First-principles data

a-InGaZnO4 (low density, 4.75 g/cc), O atom (bonded to 1 In, 1 Ga and 1 Zn; 2.46 Å from the defect) at interstitial H (charge +1; as a hydroxyl; nearest metals Zn at 2.4 Å, Zn at 2.4 Å, Ga at 2.7 Å, In at 2.9 Å and Zn at 3.4 Å) | HSE06 on r2SCAN geometries (remark: such values missed their lab check; a learned potential made the glass) | ¹⁷O quadrupolar coupling constant C_Q 5.36 MHz